zinc blende GaP, Vac_Ga–O_P, charge 0, C3v symmetry, local vibrational mode: the 2nd highest of 2, in a phonon gap
functional: DFT (r2SCAN)
fractional contribution of the defect's oxygen atom to the kinetic energy of the mode: 0.68
mode KE fraction on one Ga at 2.00 Å from defect O (max. of 3 values): 0.06
squared amplitude of the normalized mass-weighted eigenvector on a Ga atom 2.00 Å from the defect O, 2nd largest of 3 such values: 0.06
fraction of the mode's kinetic energy on a Ga atom 2.00 Å from the defect's O atom (3rd largest fraction among 3 such atoms): 0.06
angle between ⟨111⟩ and the displacement of the defect O atom: 0 deg

CuAu-I ordered In0.5Ga0.5As [P-4m2, No. 115], Te_As–Be_Ga, In and Ga in alternate (001) planes (the real alloy is mostly random), charge 0, Cs symmetry, local vibrational mode: the 3rd highest of 3
functional: DFT (r2SCAN)
fractional contribution of the defect's beryllium atom to the kinetic energy of the mode: 0.93
polar angle θ of the displacement relative to c (defect Be): 51 deg

wurtzite GaN [P6_3mc, No. 186], Be_Ga–Be_Ga, charge -1, Cs symmetry, local vibrational mode: the 9th highest of 9, in a phonon gap
functional: DFT (r2SCAN)
fractional contribution to the mode's kinetic energy from the defect beryllium atom whose nearest nitrogen neighbour is closer: 0.61
fraction of the mode's kinetic energy on one N atom 1.72 Å from the defect Be atom: 0.06
fraction of the mode's kinetic energy on one N atom 1.71 Å from the defect Be atom: 0.06
fraction of the mode's kinetic energy on one N atom 1.77 Å from the defect Be atom: 0.04
fractional contribution to the mode's kinetic energy from the defect beryllium atom whose nearest nitrogen neighbour is further away: 0.04
fraction of the mode's kinetic energy on one N atom 1.70 Å from the defect Be atom: 0.02

zinc-blende InP [F-43m], O on P's site next to Si on In's site, charge 0, Cs symmetry, local vibrational mode: the 8th highest of 8, in a phonon gap
functional: DFT (r2SCAN)
fractional contribution of the defect's silicon atom to the kinetic energy of the mode: 0.27
fractional contribution to the mode kinetic energy from a P neighbour 2.40 Å away from the Si of the defect: 0.26
fractional contribution of the defect's oxygen atom to the kinetic energy of the mode: 0.16
fraction of the mode's kinetic energy on one In atom 2.27 Å from the defect O atom: 0.06
greater of the fractional contributions to the mode kinetic energy from the 2 P neighbours 2.30 Å away from the Si of the defect: 0.04
squared amplitude of the normalised mass-weighted eigenvector on a P atom 2.30 Å from the defect Si, smaller of 2 such values: 0.04